DFT results

a-InGaZnO (In:Ga:Zn = 3:2:1), O atom (bonded to 1 In and 2 Ga; 2.54 Å from the defect) at an O vacancy (charge 0; the missing O was bonded to 1 In, 1 Ga and 1 Zn; nearest metals Zn at 2.1 Å, In at 2.3 Å, Ga at 2.5 Å, Ga at 2.6 Å and Zn at 3.2 Å) by LAK on r2SCAN geometries (remark: such values missed their lab check; a learned potential made the glass) => electric quadrupole coupling constant C_Q of the O-17 nucleus 3.34 MHz
pristine Ag(111), Cl atom (in Cl3Ti; bonded to Ti; one of 3 alike) of the adsorbed product of the step TiCl4 → TiCl3* + Cl*, areal coverage of 0.87 per square nanometer by RPBE ΔSCF on r2SCAN+rVV10 geometries (remark: its lab check passed, but had no case like this; the product may have lower forms) => E_B(Cl 2p3/2) (E_F = 0, calibrated to one experimental line) 198.78 eV
β-Si3N4 (P63/m), Hf on Si's site next to P on Si's site, in its lowest form at each charge by DFT (r2SCAN) (remark: not checked against measurements) => lowest principal value of the defect elastic dipole, q = -3, Fermi energy at the valence-band maximum (expansion positive) 9.4 eV, elastic dipole tensor, middle principal component, q = -3, E_F at VBM, positive if the defect expands the lattice 24.9 eV, P_1 in the -3 charge state for E_F = E_v (elastic dipole principal values ordered P_1 ≥ P_2 ≥ P_3, positive for dilatation of the crystal) 36.0 eV
step H₂* + Cl* → HCl* + H* on Si-terminated HfSi(210) with axes ordered b < c < a by harmonic transition-state theory on rev-vdW-DF2 (remark: this method missed its lab check on barriers; freeing the products takes more than this barrier; a reactant or product has no intact minimum) => log10 of the site-normalized forward rate constant in s⁻¹ at unit coverages, 200 °C -2.6, log10 of the site-normalized forward rate constant in s⁻¹ at unit coverages, 300 °C 0.1, log10 of the site-normalized forward rate constant in s⁻¹ at unit coverages, 400 °C 1.9
loss of one I atom from adsorbed MoI₄ to the Mo(110) surface, leaving MoI₃* and I*, at an aluminum precoverage of 14.3 atoms per nm², surface cell area 1.12 nm² by harmonic transition-state theory on r2SCAN+rVV10//rev-vdW-DF2 (remark: the same calculation in rev-vdW-DF2 missed its lab check on clean surfaces' barriers; may be too fast, as any rise to the separated fragments isn't counted) => log10(k_f/s⁻¹) at 200 °C 10.7, log10(k_f/s⁻¹) at 300 °C 11.0, log10(k_f/s⁻¹) at 400 °C 11.3, log10 of the fraction of gas-phase collisions with the surface that lead to reaction at 300 °C 0.0
RhSi (rhodium silicide) (No. 62), vacancy-mediated Ni diffusion, at a Si lattice site with a paired Si vacancy, cell axes ordered b < a < c by optB86b-vdW on r2SCAN geometries (remark: not checked against measurements) => vacancy–solute binding energy, positive for attraction 0.17 eV
diffusion of Mn along the (101̄2)[12̄10] symmetric tilt GB in hcp Ru by DFT (PBEsol) (remark: the same calculation in r2SCAN missed its lab check) => energy of the segregated solute minus that at its most stable site in bulk Ru -0.53 eV
AlP (F-43m), interstitial F at the P core of the 30° Shockley partial, Burgers vector 1/6⟨112⟩, line along ⟨110⟩, glide plane (111), core structure: glide set, with its core atoms paired along the line, one defect per 15.5 Å of line by HSE06 on r2SCAN geometries (remark: the same calculation in r2SCAN missed its lab check in Si; includes the potential of a charged line, which depends on the cell) => E_b to the dislocation (q = -1, E_b > 0 attractive) 1.34 eV